DFT results

| compound | case | method | Bader charge of the reacting Zr atom at the transition state [e] | Bader charge of the reacting F atom at the transition state [e] | Bader charge of the reacting Si atom at the transition state [e] | Bader charge of the reacting N atom at the transition state [e] |
|---|---|---|---|---|---|---|
| β-ZrF<sub>4</sub>(100) with one extra ZrF<sub>4</sub> unit | ligand transfer F* + Si(CH3)3(NMe2) → NMe2* + SiF(CH3)3, which hands NMe2 to the added Zr atom (originally bonded to 6 F), 1.54 nm² cell | r2SCAN+rVV10 | 2.77 | -0.84 | 2.96 | -1.24 |